First-principles data

According to DFT-HSE06, neutral V(S) (next to 3 Hg and 1 Zn) in monoclinic magnesium mercury zinc sulfide (MgHg₃Zn₂S₆) [Cm, No. 8] (36-atom cell, from the pure elements) has an E_form of 1.78 eV.
At the r2SCAN+rVV10 level, Fe substituting for Cu in TiNiCuZn [F-43m] (1 in 8) shows a substitutional energy of 0.12 eV.
According to LAK, monoclinic BiSeI (bismuth selenoiodide) [P2₁/m, No. 11] has a directional harmonic mean hole mass ⟨1/m_h*⟩⁻¹ of 1.690 m0.
According to DFT-r2SCAN, neutral Na(S) in trigonal Na₂SO₃ (sodium sulphite) [P3̄, No. 147] (36-atom cell) has an average outward displacement of the defect's nearest neighbors of -0.018 angstrom and a maximum displacement of a host atom from its unrelaxed position of 0.506 angstrom.
At the optB88-vdW level, the (101) surface of KGaPo2 [I4/mcm] (8.2 Å film) shows an ionization potential of 4.41 eV.
According to DFT-r2SCAN, orthorhombic YMn₂PN (100) [Cmcm, No. 63] (3.6 Å film) has a vacuum work function of 3.80 eV.
At the DFT-r2SCAN level, tetragonal intermetallic Nb₅Cr₄Fe (110) [P4/mmm, No. 123] (6.5 Å film) shows an electronic DOS in a window of about ±0.2 eV centered on the Fermi energy of 0.834 states/eV per atom, a spin polarization ratio near the Fermi energy of -28.52 % and a maximum site-projected spin moment of 2.783 Bohr magnetons.
At the mBEEF level, Pt(Lu) in M-fergusonite lutetium niobate (1 in 4) (remark: doubtful: it includes the strain energy of another functional's geometry) shows a substitutional energy of 11.54 eV.
At the DFT-PBEsol level, the (001) surface of EuVO4 [I41/a] (5.7 Å film) shows a vacuum work function of 6.81 eV.
According to DFT-r2SCAN, the (100) surface of Fe2Pt4Pd3 [C2/m] (8.2 Å film) has an electronic DOS in a window of about ±0.2 eV centered on the Fermi energy of 0.730 states/eV per atom, a spin polarization ratio near the Fermi energy of -21.16 % and a maximum site-projected spin moment of 3.516 Bohr magnetons.
According to DFT-HSE06, rhombohedral ZnAl₄As₄Se (112̄0) [R3m, No. 160] (4.0 Å film) has an ionization potential of 6.12 eV.
According to DFT-r2SCAN, orthorhombic ordered In₀.₆Al₀.₄P₀.₂As₀.₈ [Imm2, No. 44] has a formation energy of -0.48 eV atom⁻¹.
At the v2-sregTM level, monoclinic intermetallic Fe₃Ni₂Cu [C2, No. 5] shows an electronic DOS in a window of about ±0.4 eV centered on the Fermi energy of 0.812 states/eV per atom, a spin polarization ratio near the Fermi energy of -57.78 % and a maximum site-projected spin moment of 2.639 Bohr magnetons.
At the DFT-HSE06 level, monoclinic SrSbS₂I (110) [P2₁/m, No. 11] (16.8 Å film) shows a mean NN distance of 2.700 angstrom, a slab thickness d between the centres of the outermost atoms of 15.78 angstrom and a smallest interatomic separation of 2.372 angstrom.
According to DFT-PBEsol, Fe(Cu) in orthorhombic intermetallic LaScCu₄ [Cmmm, No. 65] (1 in 16) has a substitutional energy of 1.00 eV.
According to DFT-r2SCAN, a sheet of GeAs2 has an electron affinity of 3.89 eV.